DFT-HSE06 predicts that Be$_{3}$AlPSe$_{3}$ in Pmc2$_{1}$ has a calculated direct band gap of 3.55 eV, a calculated energy gap including spin-orbit interaction of 3.41 eV, a volumetric mass density of 3.72 g/cm3 and a decomposition energy (negative if stable) of 40 meV per atom.
DFT-r2SCAN predicts that Ni$_{3}$PdZn$_{4}$ in I4/mmm has a ρ$_{ph}$(300 K) along the best-conducting direction (r2SCAN) of 2.81 micro-ohm cm, a resistivity anisotropy ρ$_{max}$/ρ$_{min}$ (r2SCAN) of 1.99, a Ziman resistivity ρ$_{e}$-ph at T = 77 K (r²SCAN) of 0.70 micro-ohm cm, a phonon-limited (1/ρ)(dρ/dT) at room temperature from r2SCAN of 0.357 % per K, a τ$_{Drude}$(300 K) of 28.4 fs and an intraband plasma energy at the r2SCAN level of 6.41 eV.
DFT-r2SCAN predicts that Cu$_{3}$V$_{4}$WO$_{16}$ in P$\bar{1}$ (temperature: 300) has a fractional four-phonon contribution to the inverse lifetime of heat-carrying phonons at room temperature from Boltzmann transport theory at the r2SCAN level of 8.1 % and a cutoff MFP giving half of the total lattice thermal conductivity at room temperature by the BTE with the r2SCAN meta-GGA of 11.5 nm.
When YF3 (Pnma) is measured, the density is 5.07 g/cm³ and the cohesive energy is 6.14 eV per atom (heats of formation). DFT-r2SCAN gives orthorhombic yttrium fluoride a volumetric mass density of 5.06 g/cm3, a decomposition energy (negative if stable) of -1051 meV per atom and an E$_{coh}$ of 6.18 eV atom⁻¹.
r²SCAN+rVV10, quasi-harmonic to first order predicts that SnONH in C2/m has a direction-averaged linear expansion coefficient α$_{L}$(300 K) computed with the r2SCAN functional of 6.8 10⁻⁶/K, a r²SCAN mean coefficient of linear thermal expansion (CLTE) between 300 and 1000 K of 8.9 10⁻⁶/K, an average Grüneisen parameter at room temperature (r2SCAN) of 0.67, a r2SCAN thermal pressure coefficient at room temperature of 1.46 MPa/K, a linear thermal expansion coefficient along the a axis at room temperature (r2SCAN) of 10.9 10⁻⁶/K and a linear thermal expansion coefficient along the b axis at room temperature (r2SCAN) of 4.6 10⁻⁶/K.
HSE06 with spin-orbit coupling where it matters, averaged at 300 K predicts that TlSn2Br5 in Pna21 has an average effective mass of holes with the HSE06 hybrid functional of 1.66 m_0.
DFT-r2SCAN predicts that Zn16Zr15TiN32 in P3m1 has an incompressibility of 192 GPa.
DFT-HSE06 predicts that BaPrAuS3 in Cmcm (remark: 4f levels left out) has a calculated direct band gap of 2.58 eV and a calculated energy gap including spin-orbit interaction of 2.27 eV.
r²SCAN+rVV10 predicts that Al$_{5}$SbTe$_{2}$ in I$\bar{4}$2m has an E$_{form}$ of -0.09 eV atom⁻¹.
Ziman's formula (on r²SCAN's electron-phonon coupling, with PBEsol's spin-orbit correction) predicts that Ta$_{2}$GaC MAX phase in P6$_{3}$/mmc (spin-orbit: if heavy) has a temperature coefficient of the phonon-limited resistivity at room temperature (r2SCAN, with any spin-orbit correction) of 0.390 % per K.
DFT-r2SCAN predicts that BaLu$_{2}$O$_{4}$ in Pnma has an a-axis lattice thermal conductivity at room temperature (r2SCAN, phonon BTE) of 5.31 W/(m K), a component of the lattice thermal conductivity tensor along b at room temperature (DFT-r2SCAN, BTE) of 10.93 W/(m K), a κ$_{L}$ along c at room temperature (r2SCAN-BTE) of 4.68 W/(m K), a cutoff MFP giving half of the total lattice thermal conductivity at room temperature by the BTE with the r2SCAN meta-GGA of 40.7 nm, a mean κ$_{lat}$ at room temperature with no phonon–isotope scattering (r2SCAN phonon BTE) of 7.00 W/(m K) and a fractional four-phonon contribution to the inverse lifetime of heat-carrying phonons at room temperature from Boltzmann transport theory at the r2SCAN level of 5.0 %.
DFT-HSE06 gives SrBi2Ta2O9 in I4/mmm a magnetization M of 0.00 μ_B/atom.